DFT results

According to r2SCAN+rVV10, a surface Ir atom (bonded to 9 Ir, and to C and Co of the adsorbate; 0.2 Å above the adsorbate-free surface's top heavy atom) beside intact adsorbed CoCp2 on adsorbate-free Ir (111) facet (adsorbed at a surface density of 0.98 × 10¹⁴ per cm²) (remark: partly dissociated, with a bond stretched by over 18%) has a minimum bond distance r_min(Ir–Ir) of 2.71 Å, a maximum Ir–Ir bond length of 2.83 Å, an Ir–C bond length to the adsorbate of 2.21 Å and an Ir–Co bond length to the adsorbate of 2.54 Å.